Calculated properties

Within revTPSS, Ir₁₁La₄ (P3̄m1, trigonal) is found to have a ρ_calc of 16.15 g/cm^3 and a Fermi-level density of states of 0.79 per eV per atom.